DFT results

compound, symmetry, case, functional, remark, result
zinc-doped wurtzite BeO (16.7% of cation sites), -, "stress-free, Be40Zn8O48 SQS supercell, one configuration", PBEsol, not checked against measurements, lattice constant a 2.784 Å; cell length c 4.516 Å
α-cristobalite SiO2(101) with 4.9 Si-H per nm², -, "O atom (in OH; bonded to H, and to Si of the surface) of reacted atomic O (turned into OH (with H from the slab, on Si)), at a coverage of 0.61/nm²", r²SCAN on r²SCAN+rVV10 geometries, other products may be lower, net Bader charge of the oxygen atom in the ground state -1.45 e; Bader charge of O with the core hole (hole charge included) -0.82 e; adsorbate Bader electron gain in the core-hole state (overstates charge transfer) 0.17
C, Fd-3m, "S on C's site, charge +2", PBEsol, "from a small supercell, whose images affect the defect strongly", direction-independent on-site spring constant k of sulfur 47.1 eV/Å²
clean (0001) facet of Ru, -, "reaction [C4H9S]* + Hf(OiPr)4 → OiPr* + [C4H9S]Hf(OiPr)3 (Hf(OiPr)4 = tetraisopropoxohafnium) at a full inhibitor layer of butanethiol (bound by BuSH → C4H9S* + ½ H2; 5.7 per nm²), 1.57 nm² supercell", optB88-vdW//r²SCAN+rVV10, "not checked against measurements; a structure isn't fully relaxed; a surface atom is drawn up, over an unknown barrier; an inhibitor lifts off the surface, over an unknown barrier; from a constrained structure, not a true saddle", "transition-state level, with the zero of energy at the separated reactants 5.61 eV; activation barrier from the adsorbed state 6.73 eV"